1. tetragonal IrCr in P4/mmm: PBEsol+DMFT largest screened d-shell local moment in the paramagnetic phase 0.513 Bohr magnetons, largest instantaneous d-shell magnetic moment 2.105 Bohr magnetons, mass enhancement m*/m 1.441
2. monoclinic RbBS3 in P21/c, substitutional potassium on the rubidium site, 1 out of 8: r2SCAN+rVV10 (remark: doubtful: it includes the strain energy of another functional's geometry) energy of substitution 0.15 eV
3. (110)-oriented half-Heusler GaLiSi surface, 4.1 Å thick film: DFT (PBEsol) surface energy σ 0.85 J m⁻²
4. BaI4 in P-1, (100) surface, 11.5 Å film: revTPSS electron affinity 4.41 eV
5. trigonal MoWSn2S8 in P3m1, neutral vacant tin site (site 1 of 2), vs. pure elements, 36 atoms/cell: rVV10 defect formation energy 2.94 eV
6. orthorhombic InTi5 in Cmmm: HSE12s N(E) within ~0.2 eV of E_F 1.018 states/eV per atom
7. Mg2Sb3As in Cm: r2SCAN meta-GGA ρ 5.017 g cm⁻³, mean nearest-neighbor separation 2.716 Å, a 8.879 Å, b lattice parameter 8.652 Å, c 12.64 Å, conventional-cell β 90.59 deg
8. ZrCuGa in Pnma, (010) surface, 4.1 Å film: HSE06 hybrid DFT vacuum work function 4.36 eV
9. hexagonal Ga2Cu3Y in P63/mmc, substitutional germanium on the gallium site, 1 out of 12: HSE06 hybrid DFT energy of substitution -0.18 eV
10. monoclinic Zn2Hg3Se5 in Cm, substitutional bismuth on the mercury site (site 2 of 3), 1 out of 9: DFT-LDA (remark: doubtful: it includes the strain energy of another functional's geometry) energy of substitution 1.01 eV
11. (100)-oriented tetragonal PtRuHfSi2 surface in I-4m2, 3.9 Å thick film: WC (remark: doubtful: it includes the strain energy of another functional's geometry) surface energy σ 2.10 J m⁻²
12. monoclinic Na5Cl4Br in C2/m: DFT (PBEsol) (remark: without LO-TO splitting) top zone-centre optical mode 202 cm⁻¹
13. γ′-Ni3Al in Pm-3m, Cu substituting for Al, 1 in 8: DFT (PBEsol) N(E) within ~0.4 eV of E_F 1.050 states/eV per atom, spin polarisation near the Fermi level -27.48 %, total magnetization of the cell 6.704 Bohr magnetons, maximum atom-resolved spin moment 0.316 Bohr magnetons
14. hexagonal Sc2TeSe in P-6m2: HSE06 hybrid DFT calculated band gap 0.00 eV
15. tetragonal W7Nb in P4/mmm, substitutional hafnium on the niobium site, 1 out of 4: r2SCAN meta-GGA N(E) within ~0.4 eV of E_F 0.377 states/eV per atom
16. (100)-oriented tetragonal Al5NiCo2 surface in I4mm, 4.0 Å thick film: HSE12 vacuum work function 4.45 eV
17. rhombohedral Al3GaHf2 in R-3m, substitutional manganese on the hafnium site, 1 out of 8: PBEsol+SOC N(E) within ~0.4 eV of E_F 0.392 states/eV per atom, total magnetization of the cell 2.805 Bohr magnetons, maximum atom-resolved spin moment 3.231 Bohr magnetons, largest magnitude of the atomic orbital moment μ_L 0.058 Bohr magnetons
18. trigonal ZnPbSeTe in P3m1, sheet, layer count 3: rVV10 energy of cleavage 0.40 J m⁻²
19. Cs2MgSnTe4 in I-42m, (100) surface, 13.6 Å film: LAK (remark: doubtful: it includes the strain energy of another functional's geometry) surface energy σ 0.21 J m⁻²
20. (11-20)-oriented trigonal Mg5CaP4 surface in P-3m1, 4.2 Å thick film: BEEF-vdW electron affinity 3.41 eV
21. trigonal AlCo2Si2 in P-3m1, substitutional copper on the cobalt site, 1 out of 12: HSE06 hybrid DFT N(E) within ~0.4 eV of E_F 0.191 states/eV per atom
22. (11-20)-oriented rhombohedral AlPdMgBa surface in R3m, 6.7 Å thick film: r2SCAN meta-GGA surface energy σ 0.78 J m⁻²
23. wurtzite BN, substitutional nickel on the boron site, 1 out of 36: DFT (PBEsol) total magnetization of the cell 3 Bohr magnetons, maximum atom-resolved spin moment 1.444 Bohr magnetons
24. monoclinic CuPt2S4 in P2/m, substitutional cadmium on the copper site, 1 out of 4: r2SCAN meta-GGA energy of substitution 0.08 eV